Calculated properties

free-standing (101) slab of tetragonal (P42/nmc) ZrO₂ with 6 cation layers, indexed on a 3.6 × 3.6 × 5.2 Å cell, bare, doped with 1 N for O and 1 F for O per 45 Å² cell, dopants in the middle layers / PBEsol on r²SCAN+rVV10 geometries (remark: not checked against measurements) / N doping energy relative to HF and NH₃ as reactants and H₂O as product: 1.725 eV per N / magnitude of the change in the vacuum-level step ΔE_vac due to doping: 0.17 eV
free-standing (100) slab of polar orthorhombic (Pca21) Hf₀.₅Zr₀.₅O₂ with 6 cation layers, polar axis c, Hf and Zr in alternate planes, 1×2 cell, bare, doped with 1 N for O and 1 F for O per 51 Å² cell, dopants in the second cation layer at the face with the lower vacuum level before doping / r²SCAN on r²SCAN+rVV10 geometries (remark: not checked against measurements; the doped film is only metastable) / N doping energy relative to HF and NH₃ as reactants and H₂O as product: 1.877 eV per N / vacuum-level shift on doping at the face where the level was initially higher minus that at the face where it was initially lower: 0.37 eV